First-principles data

TaO2I (Cm) / DFT (r2SCAN) / electronic permittivity 5.90
defect chalcopyrite Ga2Se4Zn / DFT (r2SCAN) / electronic permittivity 6.83
B2HgS4 (P-1) / DFT (r2SCAN) / electronic permittivity 4.66
F6GeHgRb (P-1) / hybrid DFT (HSE06) / electronic permittivity 1.99 / lowest optical vibration at Γ 28 cm⁻¹ / highest vibration at Γ, with the longitudinal shift 701 cm⁻¹